NaZnP [P6$_3$/mmc, #194] by r2SCAN+rVV10 → enthalpy of formation -0.54 eV atom⁻¹
Mn(N3)2 [P-3m1] by GGA-PBE → net magnetic moment μ 0.00 μB/atom
Gd$_5$P$_3$Se$_3$ [Pmmm, #47] by GGA-PBE → enthalpy of formation -1.73 eV atom⁻¹
monoclinic RbAgCuF6 [C2/c] by r2SCAN+rVV10 → ρ$_{calc}$ 4.62 g/cc, crystal binding energy relative to isolated atoms 3.43 eV atom⁻¹
Mn$_4$CdZn$_2$Al [I4/mmm, #139] by r²SCAN (remark: the magnetic order is undecided) → net magnetic moment μ 0.00 μB/atom
Hf$_2$Te$_3$ [R$\bar{3}$, #148] by r2SCAN+rVV10 → enthalpy of formation -0.91 eV atom⁻¹
FeTiSiO5 [C2/c], double counting: following, kelvin: 600 by PBEsol+DMFT at 600 K, paramagnetic → DMFT-calculated electronic gap of the paramagnet 1.4 eV, maximum single-axis long-lived local moment of the paramagnetic phase from DMFT 3.9 μ_B, maximum instantaneous local moment along a single axis (DMFT) 3.94 μ_B
calcite-type VBO$_3$ [R$\bar{3}$c, #167], transition: Curie by r2SCAN fit to orders, mean field → mean-field Curie temperature from energy mapping 122 K
LiSc$_5$S$_8$ [C2/m, #12] by HSE06 → theoretical energy gap 1.46 eV
CsRbTlCl3 [I4/mmm] by r²SCAN → ρ$_{calc}$ 4.66 g/cc, energy relative to competing phases 23 meV/atom, crystal binding energy relative to isolated atoms 3.10 eV atom⁻¹
Cs$_2$NiFeO$_4$ [I$\bar{4}$, #82] by r2SCAN+U → net magnetic moment μ 1.00 μB/atom
Ni$_9$O$_8$Cl$_2$ [R$\bar{3}$m, #166] by r²SCAN → enthalpy of formation -1.08 eV atom⁻¹
CaLu$_2$O$_4$ [Fd$\bar{3}$m, #227], gap: HSE06, wavelength: 589, thickness: 500 by an independent-particle absorption spectrum (r2SCAN, shifted to HSE06's gap) → Abbe number 44.4
Na$_2$BeF$_4$ [Fddd, #70] by HSE06 → theoretical min. direct gap 9.14 eV
rhombohedral Na2OsVO6 [R3] by r2SCAN+U → enthalpy of formation -1.88 eV atom⁻¹
MoAlSi [P3$_1$12, #151] by r²SCAN → shear modulus G 131.4 GPa, tensile modulus 320 GPa